First-principles data

Within r²SCAN, Rb3K3NiO4 in P6_3mc, no. 186 is found to have a magnetic moment per atom of 0.18 μB per atom.
Within HSE03, Cs4MnNi3F12 in R-3m is found to have a magnetic moment per atom of 0.55 μB per atom.
Fe6PtNi in P4/mmm, no. 123 (-1% [100] uniaxial strain) was studied in PBEsol, where its magnetic moment per atom equals 2.11 μB per atom.
Mn4Te3Se in R-3m, no. 166 (-0.75% [0001] uniaxial strain) was studied in PBEsol, where its magnetic moment per atom equals 0.00 μB per atom.
Within PBE, CdMn2ZnTe4 in Cm, no. 8 (-1% biaxial strain parallel to (001)) is found to have a magnetic moment per atom of 1.25 μB per atom.
CoZnO2 in P-4m2, no. 115 was studied in AM05, where its magnetic moment per atom equals 0.00 μB per atom.
Within PBE, Fe3Ni3P4Cl4 in Imm2, no. 44 (remark: not the ground state) is found to have a magnetic moment per atom of 0.17 μB per atom.
Ni2OTe in P2_1/m, no. 11 was studied in PBE, where its magnetic moment per atom equals 0.08 μB per atom.
Within PBEsol, CoAuAg2 in Pmm2, no. 25 (opposite spins on successive (001) layers) is found to have a magnetic moment per atom of 0.00 μB per atom.
Within WC, a 2D sheet of MoZrTaS6 is found to have a magnetic moment per atom of 0.06 μB per atom.
MnCoPt3Ni3 in P4mm, no. 99 was studied in PW91, where its magnetic moment per atom equals 1.00 μB per atom.
Within PBEsol, MnZnSe2 in P3m1, no. 156 (-2.4% biaxial strain parallel to (11-20)) is found to have a magnetic moment per atom of 1.25 μB per atom.
Within PBE, Eu2STe in P4/mmm is found to have a magnetic moment per atom of 3.49 μB per atom.
LaMnRuSi2 in I-4m2 (+3% uniaxial strain along [100]) was studied in r²SCAN, where its magnetic moment per atom equals 0.53 μB per atom.
Within LDA, CrVTe4 in P-6m2, no. 187 is found to have a magnetic moment per atom of 0.13 μB per atom.
FeCoO2 in P4/mmm (+1.5% biaxial strain in the (001) plane) was studied in PBEsol (remark: not the ground state), where its magnetic moment per atom equals 1.72 μB per atom.